First-principles data

half-Heusler titanium cobalt antimonide [F$\bar{4}$3m, cubic] | GGA-PBE | theoretical band gap: 1.05 eV
Ni2In3 [P-3m1], (0001) surface, 5.3 Å film | PET-OMat-S (machine-learned potential) | surface energy: 0.86 J/m²
molybdenum mononitride [P6$_3$/mmc, hexagonal] | vdW-DF-cx (remark: doubtful: it includes the strain energy of another functional's geometry) | energy of formation: -0.83 eV per atom [experiment: MoN (phase not stated): formation enthalpy -17 kcal/mol]
CaMgO4 [P21/c], (001) surface, 10.3 Å film | HSE06@PBE | electron affinity: 1.02 eV
PbSbAsO6 [P312] | GGA-PBEsol | mean electron mass: 0.37 electron masses
AuAgSr$_2$P$_2$ [P$\bar{6}$m2, hexagonal], neutral missing Ag atom, supercell size: 24 atoms | GGA-PBE | mean outward shift of the defect site's first shell of neighbours: -0.025 Å | largest shift of a host atom: 0.132 Å
TiNbGe2 [Cmmm], Ta substituting for Ti, 12.5% Ta | GGA-PBEsol | density of states within about 0.4 eV of the Fermi level: 0.559 states/eV per atom
(0001)-oriented Mg$_2$CaSb$_2$ surface [P$\bar{3}$m1, trigonal], film 22.7 angstroms in thickness | GGA-PBE | ionization potential: 3.90 eV
Al$_4$P$_2$AsSb [P$\bar{4}$2m, tetragonal], neutral missing As atom, supercell size: 32 atoms | GGA-PBE | mean outward shift of the defect site's first shell of neighbours: -0.259 Å | largest shift of a host atom: 0.512 Å
(11$\bar{2}$0)-oriented GaInNSb surface [P3m1, trigonal], film 3.9 angstroms in thickness | GGA-PBEsol | electron affinity: 3.59 eV
Mg$_2$GeSiN$_4$ [I$\bar{4}$, tetragonal], neutral missing Si atom, supercell size: 40 atoms | r²SCAN | mean outward shift of the defect site's first shell of neighbours: 0.352 Å | largest shift of a host atom: 0.359 Å
alpha-cristobalite SiO2 [P41212], neutral O interstitial, 24-atom cell | HSE06@PBE | theoretical widest gap near the Fermi level: 6.859 eV | theoretical gap between filled and empty levels: 6.859 eV [experiment: undoped SiO2 (amorphous, fused silica): band gap 9.0 eV (298 K)]
(0001)-oriented Co$_2$Mn surface [P$\bar{3}$m1, trigonal], film 5.9 angstroms in thickness | GGA-PBE (remark: doubtful) | density of states within about 0.2 eV of the Fermi level: 1.633 states/eV per atom
(11$\bar{2}$0)-oriented delta-SnAu surface, film 4.3 angstroms in thickness | PET-OMAD-S (machine-learned potential) | surface energy: 0.68 J/m²
NbZrO$_4$ [P$\bar{4}$m2, tetragonal], neutral Nb-on-Zr antisite defect, pure-element reservoirs, 24-atom supercell | AM05 (remark: doubtful: it includes the strain energy of another functional's geometry) | defect formation energy: 3.59 eV
baddeleyite (zirconia), (001)-oriented surface, film 7.8 angstroms in thickness | GGA-PBE | electron affinity: 3.13 eV [experiment: ZrO2 (phase not stated): electron affinity 2.4 eV]
Ni3Au2Cd3 [Pmmm], neutral Cd vacancy (next to 4 Au, 4 Cd and 4 Ni), 32-atom cell, from the pure elements | GGA-PBE | defect formation energy: 0.57 eV
ScLuSi$_2$O$_7$ [C2, monoclinic], F substituting for O (site 3 of 4), 1-in-21 replacement | SevenNet-0 (machine-learned potential) | substitution energy: 1.33 eV
AlCu [P4/mmm], under +1.5% of biaxial strain in the (001) plane | GGA-PBEsol | density of states within about 0.4 eV of the Fermi level: 0.304 states/eV per atom
AlInB$_4$N$_6$ [Cm, monoclinic] | GGA-PBE | mean electron mass: 1.20 electron masses
Be$_4$Si$_3$GeAs$_4$P$_4$ [Cm, monoclinic] | SevenNet-0 (machine-learned potential) | shear modulus (Hill average): 23.64 GPa | Young's modulus (Hill average): 63.64 GPa | highest zone-centre vibration of the computed cell: 498.8 cm⁻¹
ordered Sn$_{0.75}$Ge$_{0.25}$O$_2$ [Immm, orthorhombic], neutral missing Sn atom (site 1 of 2), supercell size: 24 atoms | PW91 | net spin moment of the cell: 3.998 μB | largest spin moment on one atom: 0.617 μB
Bi$_2$Sb$_2$STe$_2$Se$_3$ [Cm, monoclinic] | PBE+D3(BJ) | mean distance from Te to its 3 nearest neighbours: 3.004 Å | mean distance from Se to its 3 nearest neighbours: 2.889 Å
(11$\bar{2}$0)-oriented tr6-calcium disilicide surface, film 9.7 angstroms in thickness | PBE+D3(BJ) | density of states within about 0.2 eV of the Fermi level: 0.346 states/eV per atom
BN [P-6m2], sheet, 3 layers | GLLB-SC | mean electron mass: 0.54 electron masses
Y2Ti2GeSi [P4mm], Al substituting for Ge, 1 in 4 | GGA-PBE | density of states within about 0.4 eV of the Fermi level: 1.093 states/eV per atom
Fe3Ni2, (001) film, about 13 Å thick ({100} on the underlying tetragonal axes), with Co for the outermost Ni | r2SCAN+rVV10 | density of states within about 0.2 eV of the Fermi level: 0.705 states/eV per atom | spin polarisation near the Fermi level: -58.18 % | largest spin moment on one atom: 2.818 μB
(100)-oriented SnCu$_2$Mg$_2$Sb surface [Pmn2$_1$, orthorhombic], film 8.7 angstroms in thickness | vdW-DF-cx (remark: doubtful: it includes the strain energy of another functional's geometry) | surface energy: 1.12 J/m²
rutile-type ruthenium dioxide, neutral O interstitial, supercell size: 24 atoms | GGA-PBE | largest shift of a host atom: 0.685 Å
In3AsSb2 [P3m1], (11-20) surface, 9.0 Å film | GGA-PBE | ionization potential: 4.67 eV
CdZnSe2 [P3m1], (11-20) surface, 6.2 Å film | GGA-PBEsol | ionization potential: 5.85 eV
Cu$_2$Cr$_6$CN [Fm$\bar{3}$m, cubic] | MACE-MPA-0 (machine-learned potential) | bulk modulus: 202 GPa